First-principles data

Q: What does DFT (PBEsol) give for trigonal TiVS2 [P312, No. 149]?
A: The mean atomic volume is 13.5 Å^3/atom.

Task: estimate the vdW-DF3-opt2 result for hexagonal CaAgBi [P63mc, No. 186].
Answer: mean atomic volume 26.2 Å^3/atom

Q: What does DFT-LDA give for monoclinic Ca2RuBiO6 [C2/m, No. 12]?
A: The N(E) within ~0.2 eV of EF is 0.433 states/eV per atom, the spin polarisation in the vicinity of the Fermi level is -31.98 % and the largest on-site spin moment is 1.331 μ_B.

Task: estimate the MACE-MPA-0 (machine-learned potential) result for monoclinic V2OH2F2 [C2/c, No. 15] (+3.6% shear strain between [010] and [001]).
Answer: strain energy per atom 1.615 meV atom⁻¹ and shear stress τ 1.443 GPa

Q: What does PBEsol+D3 give for rhombohedral CdGeO3 [R-3c, No. 167] (at 20 GPa)?
A: The theoretical energy gap is 1.95 eV.

Task: estimate the DFT (r2SCAN) result for trigonal InAlPSb [P3m1, No. 156].
Answer: bulk modulus K 61 GPa

Task: estimate the DFT (PBEsol) result for MnCoAl [I4mm].
Answer: enthalpy of formation -0.23 eV atom⁻¹

Task: estimate the DFT (PBEsol) result for Rb2PdPtO4 [Amm2] (+2.4% biaxial strain in the (100) plane, other dimensions held).
Answer: N(E) within ~0.2 eV of EF 0.785 states/eV per atom, strain energy per atom 3.695 meV atom⁻¹ and average in-plane stress (tensile positive) 1.312 GPa

Task: estimate the rVV10 result for triclinic C48H20Cl4 [P-1, No. 2].
Answer: theoretical direct band gap 2.083 eV

Task: estimate the HSEsol result for rhombohedral EuCa6 [R-3, No. 148].
Answer: N(E) within ~0.2 eV of EF 1.011 states/eV per atom, spin polarisation in the vicinity of the Fermi level 18.36 % and largest on-site spin moment 7.322 μ_B

Task: estimate the r²SCAN+SOC result for orthorhombic LuGe3 [Cmcm, No. 63].
Answer: mean atomic volume 19.6 Å^3/atom

Task: estimate the DFT (PBEsol) result for trigonal MgHg3Se3Te [P3m1, No. 156] (remark: without LO-TO splitting).
Answer: ω_max(Γ) 269 cm^-1

Task: estimate the DFT (r2SCAN) result for hexagonal Li3N [P6/mmm, No. 191] (+2% biaxial strain in the (0001) plane).
Answer: mean clamped-ion dielectric constant 5.127 and isotropically averaged refractive index n(λ → ∞) 2.264
In experiments on unstrained Li3N (P6/mmm), the refractive index is 2.12 (at 589 nm).

Task: estimate the DFT (PBEsol) result for monoclinic Co2Pt2NiAl [C2/m, No. 12] (-3% uniaxial strain along [001]).
Answer: N(E) within ~0.2 eV of EF 1.075 states/eV per atom, spin polarisation in the vicinity of the Fermi level -54.82 %, largest on-site spin moment 1.454 μ_B, strain energy per atom 10.40 meV atom⁻¹ and tension-positive uniaxial stress -9.309 GPa

Task: estimate the hybrid DFT (HSE06) result for monoclinic GaNF [C2/m, No. 12].
Answer: theoretical energy gap 3.80 eV

Q: What does PET-MAD-S 1.6 (machine-learned potential) give for ScTa2Al4 [I4/mmm]?
A: The bulk modulus K is 117 GPa.